At the r2SCAN+rVV10 level, the WCl5 adsorption complex on an amorphous SiO2 surface carrying Si-CH3 groups (4.1 groups/nm²) (coverage 0.69 per nm², intact) (remark: one small patch, and a learned potential made the glass) shows a deformation energy of the surface of 0.23 eV, a deformation energy of the adsorbate of 0.39 eV, an interaction energy of the deformed adsorbate and surface of -1.20 eV, a nonlocal dispersion term of the adsorption energy of -0.44 eV, a zero-point energy change on adsorption of 0.03 eV and a highest harmonic wavenumber of the adsorbate of 405 cm-1.